Simulation summary

clean (0001) surface of cobalt, C atom (bonded to 3 H and N; one of 4 alike) of intact adsorbed SiMe2(NMe2)2, θ = 1.19 nm⁻²; r²SCAN ΔSCF on r²SCAN+rVV10 geometries (remark: not checked against measurements); initial-state part of the C 1s shift (relative to C bonded to 3 H and N in gaseous SiMe2(NMe2)2, after adding the adsorbate-free surface's work function) 2.08 eV
amorphous InGaZnO₄ with 6.9 OH groups/nm², C atom (in C6H17N2OZr; bonded to 3 H and N; one of 2 alike) of the adsorbed product of the step O-Zr(NEtMe)3* + H2O → O-Zr(NEtMe)2(OH)* + HNEtMe (earlier: Zr(NEtMe)4 binds at O-H and loses NEtMe as HNEtMe), θ = 0.86 nm⁻²; HSE06 ΔSCF on r²SCAN+rVV10 geometries (remark: its lab check passed, but had no case like this; one small patch, and a learned potential made the glass; the surface is metastable, as it has a lower form; the product may have lower forms); C 1s binding energy (referenced to the vacuum level of the adsorbate-free surface, calibrated to one measured line) 290.56 eV
Al₃Sc (Pm3̄m), (2 1 1) surface, outer planes as cut: AlSc/Al2/AlSc/Al2 at depths of 0.0/0.8/1.7/2.5 Å; r²SCAN+rVV10//rev-vdW-DF2 (remark: not checked against measurements); surface energy γ (at mid-range chemical potentials) 1.7 J m⁻²
Ir(111), with a quarter layer of O in fcc hollows (2×2), O atom (in CO; bonded to C) of reacted Mo(CO)6 (split into C5MoO5 (on Ir and O) and CO (on Ir)), coverage 0.98 per nm²; r²SCAN+rVV10 (remark: other products may be lower); internuclear distance of the oxygen-carbon bond 1.18 Å; vertical distance above the highest heavy atom of the adsorbate-free surface 1.5 Å
Ru(0001), with a quarter layer of O in hcp hollows (2×2), band of the symmetric Ru-O stretch of O bonded to three Ru (mixed with the motion of the slab's own bonds; 4 modes per cell), 1.0 nm² surface cell; rev-vdW-DF2 (remark: not checked against measurements); out-of-plane IR intensity per cell 13 km/mol
metathesis reaction WOCl₄ + Al(CH₃)₃ → WO(CH₃)Cl₃ + Al(CH₃)₂Cl in the gas phase; ωB97M-V//ωB97X-D3(BJ) (remark: not checked against measurements); enthalpy of the singlet transition state for step 2 of 2 relative to the separated reactants at 298 K -35.0 kJ mol⁻¹
aqueous cleavage of the Si-O bond of Si(OH)2-O in the ring Si(OH)2O(SiH2O)4 (a cluster model of SiO2) by H3PO4, 3 additional explicit H₂O, etchant at 1 mol L⁻¹, associative reaction path; ωB97M-V/C-PCM//B3LYP-D4 (remark: this method missed its lab check; in ωB97M-V/SMD it lies below a neighboring minimum, so is no barrier from that side); Gibbs free energy change at 25 °C from the separated reactants to transition state 1 (Si-O bond-forming step) 42.3 kJ mol⁻¹
amorphous SiO₂ with 4.1 OH/nm², reaction O-H* + Ru(tmm)(CO)3 → O-Ru(CO)3(tmm·H)* (Ru(tmm)(CO)3 = tricarbonyl(trimethylenemethane)ruthenium) at a full inhibitor layer of butanoic acid (bound by nPrCOOH + OH* → C4H7O2* + H2O; 3.4 per nm²), surface cell area 1.45 nm², p = 10 Pa; transition-state theory on ωB97M-V//r²SCAN+rVV10 (remark: not checked against measurements; an unconfirmed saddle; one patch of a glass that a learned potential made; the slab has a lower form; with estimated vibrations); log10 of the rate constant from the adsorbed state in s⁻¹ at 250 °C -4.4
gaseous SnCl3(OSiMe3)⁺, doublet, cation of: trichloro(trimethylsiloxo)tin; ωB97X-D3(BJ); largest ∠Cl–Sn–O 107 °
C substituting Si at the coincidence heterointerface of B20-structure CoSi(001) with O-terminated α-quartz SiO₂(0001), energetically preferred site, 1.54 nm² of interface per solute atom, 8:7 surface cells matched at 0°, mismatch strain of 2.9% and 1.8% taken up by SiO₂; r²SCAN (remark: an idealized interface, with no sites tried inside the SiO2; the partner has distorted; the host has moments that may be an artifact; the interface was relaxed in a higher electronic state); distance from the C solute to the nearest Co atom 1.83 Å; distance from the C solute to the nearest Si atom 1.91 Å; Bader charge of the carbon solute -1.44 e; Voronoi polyhedral volume of the C solute atom 9.6 Å^3
reaction CoOF₂(g) + e⁻ → CoF₂⁺(g) + O(g) + 2e⁻; PBE0-D3(BJ)//ωB97X-D3(BJ) (remark: not checked against measurements); reaction threshold energy from thermochemistry at 0 K 12.70 eV
In-Ga-Zn oxide (amorphous, 2:1:2 metal atomic ratio), O atom (neighbours Ga at 1.91 Å (which has 5 O), Zn at 1.92 Å (4 O), In at 2.06 Å (5 O); 2.33 Å from the defect) at interstitial H (charge 0; as H on metal; nearest metals Zn at 1.7 Å, Zn at 1.8 Å, In at 2.9 Å, In at 3.3 Å and In at 3.5 Å); LAK on r²SCAN geometries (remark: a learned potential made the glass; the structure isn't a minimum in HSE06; this form is never the stable one in HSE06); atomic s spin population ρs in the PAW sphere 0.006 electrons; p-projected spin density integrated over the atomic PAW sphere 0.115 electrons